Simulation summary

crystal  space group  theory  computed band gap [eV]
monoclinic AlIn3N4  Pm  r²SCAN  0.73